We ran r2SCAN-D4/SMD//B3LYP-D4 with 12 explicit outer waters on the formation of [Ge(C6H4O2)2(OH)2]²⁻ and 2 H2O from [Ge(C6H4O2)(OH)4]²⁻ and C6H6O2 in aqueous solution (ligand, in any protonation state: catecholate) (remark: not checked against measurements, and ωB97M-V/SMD's mean absolute error on binding constants is 2.5 log units) and found that its log10 of the equilibrium constant at 25 °C is 6.9.

We ran B3LYP-D4/C-PCM on the fourth transition state in the aqueous cleavage of the Si-O bond of Si(NH2)(OH)2-OSiH3 (a cluster model of silicon oxynitride) by OH⁻ with N(CH3)4⁺ (3 further explicit waters, etchant at 1 mol/L, its parts already together, associative path; at this point: Si-O breaks) and found that its Si-O distance (bond to the leaving group) is 2.464 Å and its magnitude of the imaginary frequency is 122 cm-1.

We ran ωB97X-D3(BJ) on gaseous NbHEt4⁺ (doublet, rearranged, cation of: tetraethylhydridoniobium) and found that its Hirshfeld charge on the Nb atom is 0.67 e and its Hirshfeld spin population on the Nb atom is 0.79.

When the first transition state in the aqueous cleavage of the Si-O bond of Si(OH)2F-OH by F⁻ with NH4⁺ (3 further explicit waters, etchant at 1 mol/L, its parts already together, associative path; at this point: Si-F forms) is calculated with ωB97M-V/SMD//B3LYP-D4, the Si-O Wiberg bond order (bond to the leaving group) is 0.78, the intrinsic atomic orbital charge on the central Si is 1.97 e, the intrinsic atomic orbital charge on the leaving O is -0.93 e and the Si-F Wiberg bond order (forming bond) is 0.17.

We ran r2SCAN meta-GGA on C at the Ir(111)/TaN(0001) coincidence interface with N-terminated WC-type TaN (1 solute per 1.02 nm², 16:13 surface unit cell match, twist angle 13.9°, TaN strain 2.7% and 2.7%) (remark: not checked against measurements; an idealized interface, with no sites tried inside the TaN; the fracture surfaces are metastable) and found that its free-surface segregation energy from an interstitial site in bulk Ir (negative if bound) (solute on the Ir fracture surface) is -3.06 eV.

We ran r2SCAN molecular dynamics on the recoil ejection of Ni from the surface of bare NiSi(010), in the setting Pnma, whose b is the shortest axis (Ni launched straight out along the surface normal, E_recoil = 7.637 eV, 3×Ni-Ni + 4×Ni-Si bonds, 0.03 Å under the highest atom, A = 1.13 nm², T = 0 K, one run) and found that its rise of the Ni (at 10.31 fs) is 0.51 Å, its rise of the Ni (at 22.11 fs) is 1.04 Å, its rise of the Ni (at 35.45 fs) is 1.58 Å, its rise of the Ni (at 47.94 fs) is 2.02 Å, its rise of the Ni (at 65.15 fs) is 2.55 Å and its rise of the Ni (at 86.06 fs) is 3.07 Å.

When the reaction PH3(g) → PH2* + H* (dissociative adsorption) at the two atoms of one dimer (bare As and bare As) on clean AlAs(001)-c(4×4)β (the dimer is the middle one of its block, 1.28 nm² cell) is calculated with rev-vdW-DF2//r2SCAN+rVV10 (remark: r2SCAN+rVV10 missed its lab check on barriers), the activation barrier (from the adsorbed state) is 1.80 eV, the transition-state energy (relative to the separated reactants) is 1.57 eV and the overall barrier (largest rise from any state to a later one) is 1.80 eV.

We ran r2SCAN-D4//ωB97X-D3(BJ) on the gas-phase dissociative electron attachment e⁻ + Al(OH)(Me-amd)2 → Al(OH)(Me-amd)⁻ + Me-amd (Me-amd: N,N'-dimethylacetamidinato) (remark: not checked against measurements) and found that its thermochemical threshold energy at 0 K is 4.08 eV.

We ran RPBE//r2SCAN+rVV10 on the etch step CH3Cl(g) → CH3 (on 3 Ti) + Cl (on 3 Ti) (CH3Cl breaking its C-Cl bond) on Ti-terminated TiN(111) slab, bare (0.93 nm² supercell) (remark: not checked against measurements; its electronic state is in doubt; r2SCAN+rVV10's magnetism here may be an artefact) and found that its adsorption energy before reaction (negative if bound) is -0.15 eV and its reaction energy (from the separated reactants to the product) is -3.57 eV.

We ran HSE06 hybrid DFT on Ga_Hf–N_O in HfO4Zr (Pc) (polar orthorhombic phase, Hf and Zr in alternate (001) planes, charge +1, spin 1/2, on the O site with 2 Hf and 1 Zr at a mean 2.11 Å, about C1 symmetry, nucleus: Zr with 7 O at 2.04 to 2.31 Å, 3.08 Å from the atom with the most spin) and found that its quadrupole coupling eQVzz/h of ⁹¹Zr is -42.4 MHz, its field-gradient asymmetry η is 0.24, its net spin on the atom (in its Voronoi cell) is 0.010 electrons, its net s spin on the atom (in its PAW sphere) is 0.003 electrons, its net p spin on the atom (in its PAW sphere) is 0.001 electrons and its net d spin on the atom (in its PAW sphere) is 0.005 electrons.

When Ir(acac)(CO)2* → Ir(acac)(CO)* + CO* on Ir(111) with 15.5 Zn per nm² preadsorbed (1.61 nm² cell, acac: acetylacetonate) is calculated with rev-vdW-DF2 (remark: this method missed its lab check on clean surfaces' barriers), the activation barrier from the adsorbed reactant is 1.18 eV and the energy of the transition state relative to the gas-phase reactant is 0.30 eV.

We ran r2SCAN meta-GGA on Mg_In–P_In in zinc-blende InP (charge +1, Cs symmetry, local vibrational mode: the 7th highest of 12 found about its light atoms, mostly of atoms other than the defect's P and Mg, in a phonon gap) (remark: further local modes may be missing) and found that its share of the mode's kinetic energy (on a P 2.27 Å from the defect's P, the highest in share of 3 such) is 0.33, its share of the mode's kinetic energy (on a P 2.27 Å from the defect's P, the 2nd highest in share of 3 such) is 0.28, its share of the mode's kinetic energy (on a P 2.27 Å from the defect's P, the 3rd highest in share of 3 such) is 0.25 and its share of the mode's kinetic energy (on a P 2.23 Å from the defect's P) is 0.04.